a-HfSiO4, reaction Si-O + CH3OH → Si-OCH3 + H-O of one molecule with one Si-O bond, single site chosen for a low-energy product: bond length 1.59 Å, Si under attack bound to 4 O, departing O bound to 1 Si and 1 Hf with a bond angle of 103°
functional: r2SCAN+rVV10
remark: this method missed its lab check on reaction energies; a learned potential made the glass; other bonds change too; the search is unsure in glasses with a metal
energy of the product minus that of the free molecule plus the empty glass: -1.06 eV

amorphous HfOF2, ligand transfer F* + Al(CH3)3 → CH3* + AlF(CH3)2, which hands CH3 to a top Hf atom (originally bonded to 6 F), 1.39 nm² cell
functional: ωB97M-V//r2SCAN+rVV10
remark: r2SCAN+rVV10 missed its lab check on barriers; a higher saddle may lie on the way; a more strongly bound state lies off this path; one site of one small amorphous model; the barrier may be largely the molecule's release from another site
overall energy barrier, desorption included (largest energy rise from any state to any later state): 2.00 eV

single In atom adsorbed on clean RuO2(110), no reaction with the surface
functional: RPBE
remark: the same calculation in r2SCAN+rVV10 missed its lab check; the slab's magnetism may be an artefact
adatom binding energy Eb, free-atom reference (positive = bound): 2.58 eV

4H-silicon carbide (P6_3mc, No. 186), Sc–O complex (Sc_{Si}–O_{i}), 4H polytype, charge 0, spin 1/2, on the quasi-cubic site of Si, about Cs symmetry, nucleus: Sc with 1 O at 2.03 Å and 5 C at 2.08 to 2.77 Å, part of the defect, 2.42 Å from the atom with the most spin
functional: hybrid DFT (HSE06)
remark: not checked against measurements
scandium-45 quadrupole coupling constant (QCC): -40.7 MHz
asymmetry parameter of the electric-field-gradient (EFG) tensor: 0.43

F-terminated bixbyite In2O3(111) (3.4 F nm⁻²), ligand transfer F* + SnCl4 → Cl* + SnFCl3, which hands Cl to a top In atom (originally bonded to 3 O and 3 F), simulation cell with a 1.78 nm² cross-section parallel to the surface
functional: RPBE//r2SCAN+rVV10
remark: r2SCAN+rVV10 missed its lab check on barriers; a higher saddle may lie on the way; the barrier may be largely the molecule's release from another site; the reagent may bind far more strongly at the surface's O
reaction barrier with respect to the adsorbed reactant: 1.04 eV
overall energy barrier, desorption included (largest energy rise from any state to any later state): 1.17 eV

the gas-phase dissociative ionization e⁻ + Sc(NMe2)2(OH) → Sc(NMe2)2 + OH⁺ + 2 e⁻
functional: CCSD(T)//ωB97X-D3(BJ)
remark: not checked against measurements
thermochemical threshold at 0 K: 18.57 eV

ScF3(100), fivefold site, ligand transfer F* + HCOOH → HCOO* + HF, which hands HCOO to a top Sc atom (originally bonded to 5 F), simulation cell with a 1.62 nm² cross-section parallel to the surface
functional: ωB97M-V//r2SCAN+rVV10
remark: not checked against measurements; the product has a lower form
overall reaction energy, separated reactants to separated products: -0.12 eV
E_des of the gaseous product: 1.36 eV

CH3* on RuAl(100) (Al-terminated) with 14.9 F per nm² pre-adsorbed, 1.07 nm² of surface per periodic cell
functional: rev-vdW-DF2
remark: this method missed its lab check on clean surfaces; the surface itself rearranges
energy of adsorption (negative = exothermic): -0.85 eV
adsorption energy penalty vs. the clean surface (positive = weaker binding): 1.50 eV

transition state of the gas-phase protolysis MoCp2Cl2 + N2H4 → Mo(NH2NH)CpCl2 + CpH, triplet-state reaction, step 1 out of 2
functional: ωB97X-D3(BJ)
Mo–C separation for the bond that undergoes scission in the reaction: 2.71 Å
MBO of the Mo–C bond that breaks in the reaction: 0.60
H–N separation for the bond that undergoes scission in the reaction: 1.04 Å
MBO of the H–N bond that breaks in the reaction: 0.83
r(Mo–N) for the bond made in the reaction: 2.13 Å
Mo–N Mayer BO (bond made in the reaction): 1.10

cubic ruthenium monosilicide (RuSi) (Pm-3m, No. 221), Sn diffusing by the vacancy mechanism, occupying the Si lattice site, associated with a missing Si atom
functional: PBEsol on r2SCAN geometries
remark: not checked against measurements
solute–vacancy binding enthalpy at 0 K (positive when the pair is bound): 0.35 eV

zinc-blende gallium phosphide (F-43m, No. 216), Mg–vacancy complex (Mg_{Ga}–V_{P}), charge +1, spin 1/2, about C3v symmetry, nucleus: Ga with 3 P at 2.32 Å, with the most spin, mean of 3 alike
functional: r2SCAN on HSE06 geometries
remark: this charge is never the stable one; the isotropic part lacks core polarization; in a test radical the isotropic part was over 25% off the all-electron value
Fermi contact term for ⁶⁹Ga: 55.6 MHz
Ga-69 dipolar hyperfine constant A_dip (A∥ = A_iso + 2A_dip): 31.6 MHz

hexagonal titanium diboride (TiB2) (P6/mmm, No. 191), solute Ga atoms, chemical potentials bounded by the elemental phases or spontaneous vacancy formation, competing compounds not considered
functional: optB86b-vdW on r2SCAN geometries
remark: not checked against measurements; may not be converged with the cell's size; this route is in doubt
activation energy for interstitial diffusion at equilibrium under Ti-rich conditions, referenced to the most stable site: 9.42 eV
activation energy for interstitial diffusion at equilibrium under B-rich conditions, referenced to the most stable site: 9.70 eV

bare p(2×2)-reconstructed Si0.5Ge0.5(100) surface with buckled dimers, recoil ejection of Ge from the surface, kick along the outward normal to Ge, 3 Ge-Ge and 1 Ge-Si bonds to the surface, 1.50 Å below the highest atom, 1.22 nm² cell at 0 K, one trajectory at 9.73 eV recoil
functional: r2SCAN molecular dynamics
PE gain (t = 92.29 fs): 5.52 eV
PE gain (t = 112.6 fs): 6.43 eV
PE gain (t = 136.05 fs): 7.36 eV
PE gain (t = 167.85 fs): 7.87 eV
PE gain (t = 199.64 fs): 7.62 eV

wurtzite zinc oxide (P6_3mc, No. 186), Al–Cu complex (Al_{Zn}–Cu_{Zn}), charge +1, spin 1/2, about Cs symmetry, nucleus: O with 4 Zn at 1.97 to 1.98 Å, 4.98 Å from the atom with the most spin
functional: r2SCAN on HSE06 geometries
quadrupolar coupling constant χ of oxygen-17: -0.37 MHz
site spin magnetisation (Voronoi-cell integration): 0.006 electrons

rutile GeO2 (P42/mnm), Ga on Ge's site next to a vacancy of O, charge 0, spin 1/2, about Cs symmetry, nucleus: Ge with 6 O at 1.88 to 1.90 Å, 3.41 Å from the atom with the most spin
functional: DD-PBE0 on HSE06 geometries
remark: this charge is never the stable one
⁷³Ge quadrupolar coupling constant: 13.2 MHz
site spin magnetisation (Voronoi-cell integration): 0.017 electrons

amorphous Ga-Zn oxide (Ga:Zn = 5:1), O atom (bonded to 3 Ga; 3.85 Å from the defect) at interstitial H (charge -1; as a hydroxyl; nearest metals Ga at 2.4 Å, Ga at 2.5 Å, Ga at 2.5 Å, Ga at 2.6 Å and Zn at 2.6 Å)
functional: DFT (r2SCAN)
remark: not checked against measurements; a learned potential made the glass; metals trap two of the electrons; includes a lasting rearrangement of the glass; without the cell's charged background, about 0.2 eV higher per unit of positive charge; with the core hole its sign may differ
O 1s XPS binding energy shift (initial-state approximation) referenced to the mean of all O sites in the defect-free film: -0.04 eV
change in the atom's initial-state O 1s binding energy on introducing the defect: -0.29 eV

EtSH adsorbed on Pt(111), with a quarter layer of O in fcc hollows (2×2), coverage 0.94 per nm², intact
functional: vdW-DF2
remark: not checked against measurements
adsorption energy, defined as E(adsorbate/surface) − E(surface) − E(free adsorbate): -1.02 eV

α-cristobalite SiO2(101) with a single-silanol density of 4.9 nm⁻², band of the antisymmetric C-H stretch of CH3 bonded to In (4 modes per cell) at the reacting site after the step Hf-O-H* + InMe3 → Hf-O-InMe2* + CH4 (earlier: HfCl4 binds at O-H and loses Cl as HCl, then H2O replaces the grafted group's Cl with OH, releasing HCl (three times)), cell covering 1.6 square nanometres
functional: r2SCAN+rVV10
remark: not checked against measurements; the product may have lower forms
surface-normal component of the infrared intensity per cell: 8.3 km/mol

γ-InSe (R3m) doped with Zn on 6.25% of the In sites (1.1×10²¹ cm⁻³), bulk layered crystal, periodic neutral dopants, site beside 3 Se and 1 In (lower half of its layer, along z), undoped r2SCAN+rVV10 lattice, site symmetry 3m, no SOC
functional: LAK on r2SCAN+rVV10 geometries
remark: not checked against measurements; another form is close in energy, and other methods may prefer it
number of delocalised holes introduced per dopant: 1

nitrided SiO2 on the polar faces of 4H-SiC, interstitial H (charge +1; 1.4 Å into the amorphous SiO2 from the interface at the Si face (0001) of 4H-SiC; nearest its centre are H at 0.0 Å, N at 1.0 Å and O at 1.9 Å) in a stack
functional: PBEsol on HSE06 geometries
remark: atoms' shifts narrowly missed their lab check; one small model of the interface
initial-state contribution to the defect-induced O 1s binding-energy shift of an atom 3.4 Å from the defect's center: 0.87 eV
initial-state contribution to the defect-induced O 1s binding-energy shift of an atom 3.5 Å from the defect's center: 0.79 eV

non-crystalline In-Ga oxide of metal composition In:Ga = 1:2, O atom (bonded to 2 In and 1 Ga; 2.79 Å from the defect) at an O vacancy holding two H (charge 0; as two H on metals; the missing O was bonded to 1 In and 2 Ga; nearest metals Ga at 2.0 Å, Ga at 2.2 Å, In at 2.3 Å, Ga at 2.8 Å and Ga at 3.5 Å)
functional: DFT (r2SCAN)
remark: such values missed their lab check; a learned potential made the glass
electric quadrupole coupling constant C_Q of the O-17 nucleus: 4.66 MHz
EFG tensor asymmetry: 0.89

non-crystalline Ga-Zn oxide of metal composition Ga:Zn = 1:1, O atom (neighbours Ga at 1.81 Å (which has 4 O), Zn at 1.91 Å (4 O), Zn at 1.93 Å (4 O); 3.2 Å from the defect) at an O vacancy holding one H (charge +1; as H on metal; the missing O was bonded to 2 Ga and 1 Zn; nearest metals Ga at 1.8 Å, Ga at 1.9 Å, Zn at 2.6 Å, Zn at 2.9 Å and Ga at 3.3 Å)
functional: r2SCAN ΔSCF
remark: not checked against measurements; a learned potential made the glass; without the cell's charged background, about 0.2 eV higher per unit of positive charge
EB(O 1s) − ⟨EB(O 1s, defect-free film)⟩: -0.34 eV

reaction Si2H6* + F* → SiH3SiH2* + HF* on Si-terminated TaSi2(10-12) precovered with 15.7 F per nm², 1.53 nm² of surface per periodic cell
functional: harmonic transition-state theory on r2SCAN+rVV10//rev-vdW-DF2
remark: the same calculation in rev-vdW-DF2 missed its lab check on clean surfaces' barriers; the surface itself rearranges; the layer rearranges into a lower form than its reference; an adsorbed state may be short-lived; the layer has a lower arrangement that the search missed; the search may have missed a lower arrangement of the layer; may include a further rebuilding of the surface
log10(k_rev/s⁻¹) at 300 °C, per site at unit coverages: 1.5

amorphous indium gallium zinc oxide with an atomic ratio of In:Ga:Zn = 2:3:1, In atom (with a share of the trapped electrons; neighbours O at 2.16, 2.21 and 2.33 Å; H at 1.91 Å; nearest metal Ga at 2.55 Å; 1.74 Å from the defect) at an O vacancy holding one H (charge -1; as H on metal; the missing O was bonded to 2 In, 1 Ga and 1 Zn; nearest metals In at 1.7 Å, Zn at 2.2 Å, Ga at 2.3 Å, In at 3.1 Å and Ga at 3.4 Å)
functional: DFT (r2SCAN)
remark: not checked against measurements; a learned potential made the glass; it may ionize in a larger cell; metals trap two of the electrons, and in HSE06 such forms are almost never as stable as charge +1; without the cell's charged background, about 0.2 eV higher per unit of positive charge; with the core hole its sign may differ
In 1s XPS binding energy shift (initial-state approximation) referenced to the mean of all In sites in the defect-free film: 0.10 eV
change in the atom's initial-state In 1s binding energy on introducing the defect: -0.03 eV